Calculations on the fluorine-arsenic pair (F$_{N}$–As$_{N}$) in gallium mononitride (Cs geometry, charge q = +2) with HSE06 at r2SCAN's lattice yield a mean F–Ga distance over 3 neighbors of the defect F atom in a 72-site cell with one k-point of 2.190 angstrom.